t-ZrO2:Y (P42/nmc) with 6.25% Y on the cation sublattice and 1.56% charge-compensating V_O on the O sublattice (coherent with the (111) plane of the polar phase at +2% biaxial strain, in its own most stable orientation, one SQS supercell (Zr30Y2O63)) was studied in r2SCAN+rVV10 (remark: the tetragonal cell is distorted, and is tetragonal only on average), where its average Bader charge of Y equals 2.26 e, its average Bader charge of Zr equals 2.69 e and its average Bader charge of O equals -1.35 e.

yttrium and tantalum co-doped ZrO2, monoclinic P21/c polymorph, 6.25% and 6.25% of cation sites respectively (coherent with the (001) plane of the polar phase at +2% biaxial strain, in its own most stable orientation, one SQS supercell (Zr28Y2Ta2O64)) was studied in r2SCAN+rVV10, where its average Bader charge of Y equals 2.24 e, its average Bader charge of Zr equals 2.68 e, its average Bader charge of Ta equals 3.03 e and its average Bader charge of O equals -1.34 e.

vacancy-compensated Y-doped Pca2₁ Hf0.5Zr0.5O2, Y on 6.25% of cation sites and vacancies on 1.56% of O sites ((111) film, 0% biaxial strain, one Hf15Zr15Y2O63 SQS) was studied in r2SCAN+rVV10, where its average Bader charge of Y equals 2.24 e, its average Bader charge of Hf equals 2.73 e, its average Bader charge of Zr equals 2.69 e and its average Bader charge of O equals -1.36 e.